{"compound": "CdAuP", "space_group": "P63/mmc", "method": "SCAN", "formation energy from the elements [eV/atom]": 0.06}
{"compound": "ZrPdHg2", "space_group": "P4/mmm", "method": "HSE06", "remark": "doubtful: it includes the strain energy of another functional's geometry", "formation energy from the elements [eV/atom]": -0.23}